Calculated properties

Compound; System; Theory; Remark; Minimum segregation energy over all sites, relative to a substitutional site in bulk RuAl (negative if bound) [eV]
W substituting for Al at the coincidence interface of RuAl(110) with Si-terminated 3C-SiC(111); one solute atom per 1.64 nm², matched at 13:20 surface cells, rotated by 16.1°, SiC strained by 0.8% and -1.3%; GGA-PBEsol; "not checked against measurements; an idealized interface, with no sites tried inside the SiC"; 0.12
substitutional W at the Ru site of the Σ5 (210)[001] symmetric tilt grain boundary in CsCl-type RuAl; one solute atom per 1.19 nm²; r²SCAN; not checked against measurements; -1.84